When a neutral missing oxygen atom in ferroelectric LiTaO3 (40-atom cell, from the pure elements) is calculated with MACE-MPA-0+D3(BJ) (machine-learned potential), the formation energy is 6.58 eV.
When intermetallic TiMo5 in P2/m, #10 is calculated with PW91, the theoretical band gap is 0.00 eV.
When a (010)-oriented surface of In2GaAlAs4 (indium gallium aluminum arsenide) in Cm, #8 (8.3 Å film) is calculated with DFT (PBE), the theoretical smallest direct gap is 1.367 eV.
When Ge3Sn2Si3 in Cm is calculated with GFN1-xTB (tight binding), the shear modulus (Hill average) is 30.06 GPa, the Young's modulus (Hill average) is 79.44 GPa, the highest zone-centre vibration of the computed cell is 416.7 cm⁻¹ and the energy of mixing from Ge3Si5 and Ge3Sn5 in the Cm structure is 4.822 meV/atom.